Relaxed structures from a DFT study of the Ga vacancy at the Ga core of the 90° Shockley partial in GaSb (F-43m)

They can include metastable forms and reference structures, such as a clean host or a free molecule. Learned potentials proposed many of the starting structures, and made any amorphous part.

The defect in the dipole's cell (Ga287Sb288, net moment 1 μB), relaxed in r2SCAN:
575
Lattice="21.2393 -21.3152 0.0118 23.7565 21.3152 -0.032 0 0 17.3492" pbc="T T T"
Sb 24.515 -14.662 0.003
Sb 16.98 -14.649 0.019
Ga 19.489 -13.758 0.018
Sb 11.883 -11.118 0.027
Sb 19.446 -11.094 0.014
Ga 21.955 -10.212 0.009
Sb 21.979 -7.551 0.008
Sb 29.411 -7.566 -0.004
Ga 24.486 -6.659 0.002
Ga 31.9 -6.713 0.014
Ga 9.368 -6.572 0.021
Ga 16.966 -6.645 0
Sb 31.93 -4.076 0.003
Sb 39.205 -4.064 -0.004
Sb 24.593 -3.997 -0.001
Sb 9.36 -3.879 0.025
Ga 4.205 -3.099 0.018
Ga 27.104 -3.096 -0.009
Ga 11.908 -2.913 0.007
Sb 3.976 -0.429 0.015
Ga 38.852 0.396 -0.015
Ga 8.948 0.588 0.034
Ga 14.761 0.566 0.002
Sb 38.358 3.045 0.012
Sb 22.815 3.099 -0.008
Sb 8.345 3.19 0
Ga 17.873 3.987 0.002
Ga 25.352 4.009 -0.007
Ga 40.853 4.004 -0.001
Sb 18.014 6.642 0.005
Sb 33.095 6.588 0.019
Sb 25.489 6.669 -0.004
Ga 20.508 7.541 -0.002
Ga 35.632 7.499 0.003
Ga 13.139 7.611 -0.009
Ga 28.02 7.551 0
Sb 13.133 10.227 -0.001
Sb 20.561 10.198 0.001
Sb 28.077 10.222 -0.001
Ga 15.619 11.075 0.026
Ga 23.053 11.103 -0.006
Ga 30.601 11.114 0.012
Sb 23.038 13.764 -0.009
Sb 30.609 13.798 0
Ga 18.056 14.612 -0.006
Ga 25.536 14.661 -0.011
Sb 25.456 17.322 -0.018
Ga 20.412 18.191 -0.011
Ga 34.418 -3.267 0.144
Ga 33.072 3.893 0.057
Sb 15.59 13.706 0.061
Sb 34.884 -0.702 0.557
Ga 13.18 -6.621 2.143
Sb 13.257 -3.947 2.096
Sb 37.529 -0.571 2.054
Sb 31.06 -0.495 2.119
Sb 16.122 -0.421 2.122
Sb 23.665 -0.447 2.141
Ga 18.692 0.451 2.136
Ga 26.232 0.456 2.092
Ga 42.585 0.464 2.126
Ga 11.948 0.691 2.094
Sb 26.608 3.101 2.147
Sb 11.761 3.306 2.148
Ga 7.057 4.083 2.139
Ga 9.42 7.629 2.12
Sb 21.678 17.293 2.148
Ga 24.152 18.195 2.14
Sb 23.87 20.86 2.108
Sb 18.415 -18.201 2.18
Ga 20.905 -17.301 2.175
Sb 20.77 -14.647 2.177
Sb 28.203 -14.6 2.159
Ga 15.662 -13.808 2.188
Ga 23.262 -13.762 2.169
Sb 15.652 -11.116 2.178
Sb 23.207 -11.105 2.172
Sb 30.629 -11.066 2.155
Ga 33.129 -10.252 2.171
Ga 10.622 -10.192 2.197
Ga 18.174 -10.214 2.184
Ga 25.697 -10.212 2.165
Sb 25.71 -7.557 2.168
Sb 33.118 -7.634 2.167
Sb 10.639 -7.494 2.19
Sb 18.202 -7.537 2.184
Ga 20.731 -6.661 2.177
Ga 28.2 -6.665 2.162
Sb 5.515 -3.953 2.195
Sb 20.837 -3.995 2.175
Sb 28.286 -4.012 2.162
Ga 30.784 -3.152 2.176
Ga 38.007 -3.166 2.172
Ga 15.825 -3.081 2.158
Ga 23.366 -3.1 2.163
Ga 8.036 -3.012 2.205
Ga 5.224 0.475 2.201
Sb 4.637 3.1 2.167
Sb 19.081 3.091 2.162
Ga 36.958 3.833 2.18
Ga 21.597 3.995 2.158
Ga 29.19 3.957 2.155
Ga 14.265 4.095 2.176
Sb 36.891 6.546 2.165
Sb 29.285 6.633 2.159
Sb 14.328 6.727 2.173
Sb 21.739 6.652 2.163
Ga 31.836 7.486 2.2
Ga 16.823 7.552 2.177
Ga 24.245 7.56 2.162
Sb 16.848 10.19 2.186
Sb 24.304 10.222 2.163
Sb 31.866 10.183 2.178
Ga 19.325 11.092 2.168
Ga 26.814 11.118 2.162
Sb 19.297 13.741 2.166
Sb 26.812 13.786 2.159
Ga 21.776 14.641 2.158
Ga 29.326 14.691 2.165
Ga 35.592 -6.775 2.263
Sb 35.575 -4.151 2.329
Sb 7.883 -0.325 2.331
Sb 34.295 2.985 2.269
Ga 33.536 0.417 2.523
Ga 38.811 0.442 4.197
Sb 22.151 -18.209 4.347
Ga 24.623 -17.306 4.347
Sb 24.494 -14.657 4.344
Ga 19.499 -13.762 4.347
Ga 26.964 -13.754 4.343
Sb 19.452 -11.098 4.347
Sb 26.91 -11.111 4.34
Ga 21.96 -10.215 4.343
Ga 29.386 -10.227 4.329
Sb 21.981 -7.554 4.342
Sb 29.38 -7.599 4.333
Sb 14.419 -7.508 4.343
Ga 31.88 -6.824 4.331
Ga 24.485 -6.66 4.337
Sb 31.884 -4.212 4.321
Sb 24.585 -4.002 4.331
Sb 39.231 -4.044 4.342
Ga 4.147 -3.117 4.34
Ga 12.046 -3.101 4.298
Ga 19.599 -3.092 4.348
Ga 27.091 -3.107 4.327
Sb 3.836 -0.452 4.29
Sb 12.672 -0.488 4.274
Sb 27.338 -0.453 4.308
Sb 41.371 -0.459 4.283
Ga 29.84 0.436 4.251
Ga 1.31 0.457 4.299
Ga 22.427 0.452 4.322
Sb 15.421 3.121 4.327
Sb 22.82 3.097 4.323
Sb 30.418 3.051 4.35
Sb 38.358 3.079 4.335
Ga 17.914 3.996 4.344
Ga 25.359 3.998 4.315
Ga 40.869 4.002 4.315
Sb 18.024 6.647 4.344
Sb 25.494 6.662 4.323
Sb 10.636 6.828 4.306
Ga 20.515 7.54 4.334
Ga 28.024 7.548 4.322
Ga 35.631 7.483 4.339
Ga 13.132 7.618 4.342
Sb 13.127 10.241 4.341
Sb 20.559 10.192 4.332
Sb 28.08 10.222 4.326
Ga 23.048 11.096 4.332
Ga 30.606 11.12 4.336
Sb 23.024 13.753 4.328
Sb 30.619 13.809 4.331
Ga 18.065 14.625 4.339
Ga 25.517 14.643 4.323
Sb 25.415 17.3 4.314
Ga 20.441 18.2 4.317
Sb 16.989 -14.653 4.35
Sb 11.884 -11.132 4.36
Ga 14.4 -10.196 4.351
Ga 16.953 -6.62 4.357
Ga 9.386 -6.546 4.366
Sb 17.038 -3.942 4.37
Sb 9.396 -3.837 4.369
Sb 19.849 -0.437 4.362
Ga 15.161 0.468 4.409
Sb 8.189 3.253 4.356
Ga 33.058 3.87 4.443
Ga 10.61 4.227 4.351
Sb 33.09 6.57 4.397
Ga 15.626 11.058 4.361
Sb 15.612 13.684 4.39
Ga 34.306 -3.278 4.496
Ga 8.841 0.701 4.681
Sb 33.839 -0.685 4.988
Ga 11.022 0.698 5.877
Sb 31.177 -0.648 6.253
Sb 37.746 -0.483 6.421
Sb 11.809 3.186 6.427
Sb 18.394 -18.208 6.526
Ga 20.888 -17.311 6.525
Sb 20.759 -14.654 6.522
Sb 28.186 -14.6 6.533
Ga 15.716 -13.759 6.523
Ga 23.252 -13.768 6.521
Sb 15.68 -11.087 6.519
Sb 23.198 -11.111 6.516
Sb 30.625 -11.055 6.507
Ga 10.621 -10.204 6.527
Ga 18.197 -10.199 6.517
Ga 25.687 -10.217 6.513
Ga 33.122 -10.228 6.52
Sb 25.699 -7.566 6.509
Sb 33.118 -7.603 6.522
Sb 10.632 -7.51 6.53
Sb 18.22 -7.531 6.516
Ga 20.744 -6.655 6.511
Ga 28.191 -6.693 6.506
Ga 13.168 -6.602 6.53
Sb 28.253 -4.05 6.5
Sb 5.429 -4.024 6.509
Sb 20.85 -3.993 6.51
Sb 13.215 -3.916 6.544
Ga 30.746 -3.241 6.466
Ga 7.917 -3.077 6.508
Ga 23.375 -3.099 6.502
Ga 37.99 -3.148 6.501
Sb 7.33 -0.456 6.521
Sb 23.641 -0.444 6.502
Ga 4.863 0.449 6.53
Ga 26.171 0.474 6.484
Ga 42.594 0.46 6.451
Sb 4.588 3.109 6.519
Sb 19.102 3.087 6.513
Sb 26.579 3.113 6.497
Ga 14.29 4.042 6.506
Ga 21.613 3.987 6.499
Ga 29.145 3.992 6.487
Ga 37.062 3.975 6.524
Ga 7.017 4.082 6.543
Sb 21.742 6.648 6.502
Sb 36.96 6.642 6.507
Sb 14.326 6.684 6.495
Sb 29.264 6.655 6.5
Ga 16.815 7.544 6.514
Ga 24.247 7.542 6.495
Ga 31.81 7.519 6.532
Ga 9.407 7.636 6.49
Sb 16.845 10.184 6.528
Sb 24.294 10.202 6.498
Sb 31.854 10.2 6.512
Ga 19.329 11.075 6.501
Ga 26.801 11.084 6.496
Sb 19.307 13.72 6.494
Sb 26.775 13.746 6.492
Ga 21.777 14.644 6.498
Ga 29.28 14.631 6.491
Sb 21.681 17.299 6.491
Ga 24.155 18.202 6.487
Sb 23.894 20.869 6.469
Ga 35.608 -6.777 6.566
Sb 35.585 -4.149 6.615
Ga 15.796 -3.024 6.563
Ga 18.639 0.448 6.584
Sb 34.532 3.049 6.613
Sb 16.048 -0.36 6.746
Ga 35.292 0.479 6.873
Sb 10.971 -0.443 8.264
Ga 30.088 0.446 8.515
Ga 11.7 -3.025 8.59
Sb 41.443 -0.46 8.644
Sb 27.491 -0.449 8.58
Ga 38.939 0.423 8.575
Sb 8.269 3.093 8.648
Sb 30.454 3.085 8.627
Ga 10.667 4.123 8.601
Sb 10.638 6.744 8.634
Sb 22.145 -18.211 8.705
Ga 24.615 -17.307 8.706
Sb 16.987 -14.651 8.698
Sb 24.502 -14.652 8.695
Ga 19.496 -13.761 8.694
Ga 26.969 -13.724 8.702
Sb 11.883 -11.121 8.7
Sb 19.451 -11.097 8.689
Sb 26.929 -11.079 8.688
Ga 14.403 -10.206 8.692
Ga 21.958 -10.211 8.686
Ga 29.412 -10.185 8.683
Sb 14.435 -7.522 8.686
Sb 21.982 -7.549 8.682
Sb 29.428 -7.543 8.678
Ga 9.299 -6.66 8.691
Ga 24.487 -6.654 8.678
Ga 31.923 -6.682 8.684
Ga 16.969 -6.642 8.691
Sb 39.227 -4.086 8.653
Sb 9.213 -3.997 8.682
Sb 17.066 -3.975 8.699
Sb 24.595 -3.993 8.671
Sb 31.971 -4.034 8.675
Ga 4.152 -3.125 8.692
Ga 19.617 -3.108 8.687
Ga 27.104 -3.091 8.662
Sb 19.904 -0.455 8.72
Ga 1.283 0.449 8.724
Ga 8.512 0.407 8.691
Ga 22.438 0.453 8.68
Sb 22.814 3.097 8.679
Sb 38.369 3.052 8.686
Sb 15.495 3.225 8.692
Ga 33.072 3.891 8.722
Ga 25.348 4.002 8.671
Ga 40.868 4.004 8.677
Ga 17.97 4.055 8.679
Sb 33.093 6.586 8.688
Sb 18.053 6.689 8.681
Sb 25.48 6.659 8.673
Ga 28.008 7.531 8.675
Ga 35.63 7.5 8.67
Ga 13.123 7.586 8.655
Ga 20.538 7.568 8.672
Sb 13.125 10.209 8.658
Sb 20.569 10.215 8.676
Sb 28.054 10.195 8.673
Ga 15.613 11.066 8.696
Ga 23.058 11.104 8.669
Ga 30.575 11.071 8.684
Sb 15.593 13.7 8.729
Sb 30.551 13.74 8.668
Sb 23.027 13.758 8.669
Ga 18.068 14.591 8.659
Ga 25.519 14.644 8.665
Sb 25.417 17.301 8.66
Ga 20.43 18.188 8.664
Ga 34.48 -3.25 8.831
Sb 3.812 -0.464 8.761
Ga 14.827 0.676 8.979
Sb 35.012 -0.672 9.312
Ga 12.541 0.683 10.009
Sb 37.634 -0.647 10.611
Sb 11.877 3.203 10.724
Sb 28.216 -14.651 10.847
Sb 30.633 -11.096 10.838
Ga 33.126 -10.261 10.834
Sb 33.116 -7.64 10.834
Sb 25.714 -7.548 10.846
Ga 28.205 -6.655 10.84
Ga 13.154 -6.525 10.808
Sb 28.293 -4.002 10.832
Sb 13.173 -3.816 10.757
Ga 38.017 -3.261 10.842
Ga 23.375 -3.1 10.839
Ga 30.793 -3.145 10.846
Ga 15.793 -3.026 10.84
Sb 31.071 -0.487 10.768
Sb 23.69 -0.449 10.821
Ga 26.244 0.459 10.766
Ga 42.565 0.464 10.846
Sb 26.609 3.103 10.827
Ga 36.941 3.841 10.843
Ga 7.098 4.015 10.82
Ga 29.191 3.955 10.831
Ga 14.284 4.188 10.808
Sb 29.284 6.63 10.835
Sb 36.887 6.551 10.836
Sb 21.739 6.653 10.844
Sb 14.348 6.791 10.843
Ga 9.433 7.588 10.819
Ga 16.843 7.583 10.847
Ga 24.242 7.552 10.842
Sb 24.294 10.211 10.842
Ga 19.336 11.104 10.847
Ga 26.801 11.097 10.84
Sb 19.301 13.749 10.847
Sb 26.783 13.759 10.838
Ga 21.779 14.643 10.841
Ga 29.29 14.646 10.841
Sb 21.676 17.295 10.836
Ga 24.15 18.194 10.836
Sb 18.411 -18.202 10.871
Ga 20.899 -17.301 10.874
Sb 20.766 -14.647 10.863
Ga 15.661 -13.813 10.865
Ga 23.257 -13.76 10.861
Sb 15.653 -11.124 10.861
Sb 23.207 -11.103 10.853
Ga 10.623 -10.192 10.868
Ga 18.177 -10.224 10.859
Ga 25.695 -10.201 10.855
Sb 18.212 -7.552 10.86
Sb 10.635 -7.497 10.852
Ga 35.596 -6.804 10.939
Ga 20.736 -6.668 10.853
Sb 5.447 -4.007 10.865
Sb 20.85 -4.005 10.854
Ga 7.95 -3.094 10.88
Ga 5.073 0.455 10.924
Ga 18.723 0.453 10.914
Sb 34.282 2.999 10.946
Sb 4.642 3.099 10.856
Sb 19.094 3.098 10.86
Ga 21.602 3.995 10.85
Ga 31.835 7.486 10.871
Sb 16.86 10.212 10.86
Sb 31.864 10.181 10.85
Sb 23.848 20.857 10.863
Sb 35.57 -4.178 11.022
Sb 7.641 -0.435 10.999
Sb 16.172 -0.388 10.981
Ga 33.54 0.427 11.21
Sb 12.01 -0.206 12.537
Ga 11.921 -2.885 12.935
Sb 41.26 -0.464 12.944
Ga 29.863 0.431 12.921
Ga 38.673 0.44 12.918
Sb 22.168 -18.21 13.039
Ga 24.644 -17.313 13.033
Sb 16.977 -14.662 13.029
Sb 24.505 -14.663 13.027
Ga 19.488 -13.769 13.027
Ga 26.982 -13.773 13.017
Sb 11.881 -11.124 13.034
Sb 19.449 -11.107 13.024
Sb 26.918 -11.126 13.014
Ga 14.389 -10.172 13.014
Ga 21.956 -10.221 13.021
Ga 29.393 -10.239 13.004
Sb 21.984 -7.561 13.017
Sb 29.38 -7.608 13.005
Sb 14.406 -7.474 12.991
Ga 31.881 -6.836 13.004
Ga 24.485 -6.658 13.012
Ga 9.375 -6.576 13.025
Ga 16.954 -6.631 13.021
Sb 31.877 -4.222 12.991
Sb 39.222 -4.055 13.046
Sb 17.034 -3.963 13.014
Sb 24.592 -4.002 13.005
Sb 9.371 -3.884 13.013
Ga 4.163 -3.125 13.041
Ga 19.6 -3.104 13.017
Ga 27.096 -3.101 12.998
Sb 27.357 -0.449 12.976
Ga 22.49 0.452 13.019
Ga 9.19 0.574 12.977
Ga 14.713 0.561 13.046
Sb 8.379 3.146 12.969
Sb 22.826 3.1 13.013
Sb 30.421 3.052 13.027
Sb 38.329 3.086 13.002
Sb 15.343 3.178 13.002
Ga 17.863 3.991 13.011
Ga 25.363 3.999 13
Ga 40.854 3.992 12.995
Ga 10.816 4.093 13.027
Sb 18.013 6.648 13.018
Sb 10.69 6.725 12.965
Sb 25.495 6.662 13.004
Ga 20.505 7.539 13.01
Ga 28.024 7.545 13.001
Ga 35.628 7.489 13.015
Ga 13.134 7.644 13.012
Sb 20.557 10.194 13.013
Sb 28.077 10.217 13.003
Sb 13.124 10.258 13.012
Ga 15.628 11.052 13.039
Ga 23.047 11.097 13.012
Ga 30.602 11.111 13.011
Sb 23.025 13.755 13.012
Sb 30.61 13.795 13.002
Ga 18.062 14.615 13.025
Ga 25.52 14.643 13.009
Sb 25.424 17.301 13.006
Ga 20.424 18.2 13
Sb 3.871 -0.461 13.08
Sb 19.936 -0.454 13.062
Ga 1.327 0.456 13.051
Ga 33.05 3.889 13.123
Sb 33.085 6.583 13.072
Sb 15.612 13.674 13.074
Ga 34.294 -3.284 13.182
Sb 33.791 -0.691 13.652
Sb 31.159 -0.67 14.939
Sb 13.169 -3.84 15.149
Ga 30.733 -3.267 15.142
Ga 42.507 0.452 15.134
Sb 11.839 2.902 15.129
Ga 7.136 4.013 15.145
Ga 9.456 7.594 15.132
Sb 18.384 -18.208 15.201
Ga 20.885 -17.315 15.198
Sb 20.753 -14.658 15.198
Sb 28.24 -14.65 15.174
Ga 15.706 -13.755 15.195
Ga 23.248 -13.774 15.193
Sb 15.673 -11.082 15.179
Sb 23.196 -11.117 15.191
Sb 30.639 -11.089 15.169
Ga 10.625 -10.19 15.206
Ga 18.193 -10.203 15.189
Ga 25.685 -10.224 15.178
Ga 33.124 -10.233 15.199
Sb 25.695 -7.573 15.181
Sb 33.109 -7.612 15.202
Sb 10.641 -7.491 15.198
Sb 18.22 -7.539 15.182
Ga 35.599 -6.788 15.244
Ga 20.744 -6.664 15.183
Ga 28.185 -6.701 15.175
Ga 13.157 -6.539 15.164
Sb 28.24 -4.059 15.171
Sb 5.507 -3.975 15.197
Sb 20.855 -4.005 15.176
Ga 8.031 -3.062 15.191
Ga 15.761 -3.06 15.18
Ga 23.382 -3.103 15.175
Ga 37.957 -3.148 15.193
Sb 23.691 -0.452 15.186
Sb 37.656 -0.489 15.15
Sb 7.862 -0.381 15.151
Sb 15.986 -0.395 15.193
Ga 5.213 0.465 15.18
Ga 18.614 0.455 15.187
Ga 26.213 0.473 15.166
Sb 4.681 3.096 15.171
Sb 19.061 3.09 15.179
Sb 26.591 3.115 15.176
Ga 21.588 3.989 15.176
Ga 29.153 3.995 15.167
Ga 37.045 3.973 15.209
Ga 14.137 4.111 15.151
Sb 21.735 6.65 15.178
Sb 36.953 6.642 15.182
Sb 14.325 6.73 15.172
Sb 29.271 6.66 15.178
Ga 24.246 7.549 15.174
Ga 31.814 7.529 15.214
Ga 16.815 7.553 15.189
Sb 16.849 10.19 15.209
Sb 24.304 10.212 15.176
Sb 31.86 10.211 15.19
Ga 19.328 11.083 15.182
Ga 26.815 11.104 15.175
Sb 19.305 13.729 15.184
Sb 26.809 13.772 15.172
Ga 21.774 14.652 15.177
Ga 29.323 14.669 15.173
Sb 21.679 17.309 15.173
Ga 24.156 18.205 15.171
Sb 23.839 20.866 15.159
Sb 35.561 -4.165 15.298
Sb 34.513 3.063 15.285
Ga 35.184 0.481 15.55
Sb 11.877 -0.229 17.033
Ga 30.102 0.443 17.21
Ga 10.778 4.152 17.172
Ga 24.653 -17.319 17.346
Ga 26.984 -13.745 17.328
Sb 26.929 -11.098 17.342
Ga 14.402 -10.198 17.349
Ga 29.408 -10.204 17.332
Sb 14.429 -7.515 17.319
Sb 17.06 -3.978 17.33
Ga 19.613 -3.112 17.341
Sb 19.897 -0.458 17.325
Sb 27.508 -0.455 17.269
Sb 41.371 -0.465 17.328
Ga 1.373 0.455 17.341
Ga 22.44 0.454 17.327
Sb 30.458 3.084 17.306
Sb 15.341 3.179 17.315
Sb 10.666 6.765 17.317
Sb 22.174 -18.211 17.355
